Computed values

RbNaCa2Re2O10 in P4/nmm; r2SCAN; bulk modulus B: 44 GPa
cubic Pd3Te2 in I4132; r2SCAN; bulk modulus B: 95 GPa
rhombohedral TlZr2AsSe2 in R3m; r²SCAN+rVV10; bulk modulus B: 67 GPa
KThCuPo3 in Cmcm; r²SCAN+rVV10; bulk modulus B: 26 GPa